Calculated properties

With r2SCAN+D3(BJ), we obtain for CaS₂O₆ (space group R3, rhombohedral) a ΔE_f of -1.89 eV/atom. With PBEsol, we obtain for GeInF5 (space group C2/c) (remark: doubtful: it relaxed to a cell whose proportions differ from the given one's by over 8%) an electron effective mass m* of 0.67 m0. With r²SCAN, we obtain for PbSn₈Si (space group I4̄, tetragonal) (with the lattice vectors of Sn₈GeSi) (remark: without LO-TO splitting) a highest Γ-point phonon frequency of 339 1/cm. Calculations on Zr6Zn2P (space group P-62m) with r²SCAN yield a density of 6.587 g cm⁻³, an average nearest-neighbor distance of 2.791 Å, a length of lattice vector a of 7.437 Å, a cell length c of 3.731 Å and an average nearest-neighbor distance at the 9-coordinate Zn site of 2.899 Å.